| formula | space group | functional | atomic volume [A^3/atom] |
|---|---|---|---|
| LiCu2Mn6Te9 | Pmmn | r²SCAN | 28.5 |